DFT results

formula	space group	system	method	remark	result
Hf2SnPtS8	P3m1	-	optB88-vdW	-	hole conductivity effective mass (directional harmonic mean) 1.756 mₑ
In5GaAs2P2Sb2	C2, no. 5	-	LDA	-	formation energy from the elements -0.16 eV per atom
zirconium titanium selenide (ZrTiSe4)	P2/m, no. 10	+3% (100) biaxial strain	HSE06+D3(BJ)	-	energy difference ΔE with respect to the unstrained lattice 18.10 meV atom⁻¹; avg. in-plane stress (+ = tension) 4.183 GPa
Lu2NSeF	C2/m	-	BLYP	doubtful: it includes the strain energy of another functional's geometry	formation energy from the elements -2.34 eV per atom